First-principles data

* lanthanum nickel arsenide LaNi2As2 (P4/nmm): r²SCAN net magnetic moment 0.00 μB per atom
* Cd3SiO5 (P4/nmm): r2SCAN+rVV10 net magnetic moment 0.00 μB per atom
* hafnium tin nitride Hf5Sn2N4 (P-3m1): r²SCAN net magnetic moment 0.00 μB per atom
* InAsO4 (P3121): PBEsol net magnetic moment 0.00 μB per atom
* cesium magnesium bromide CsMgBr3 (P63/mmc): r2SCAN+rVV10 net magnetic moment 0.00 μB per atom
* ReMn2Ir3 intermetallic (P4/mmm): r²SCAN net magnetic moment 0.15 μB per atom
* tetragonal BaO2 (I4/mmm): r²SCAN net magnetic moment 0.00 μB per atom
* sodium tin fluoride Na2SnF6 (P42/mnm): r²SCAN net magnetic moment 0.00 μB per atom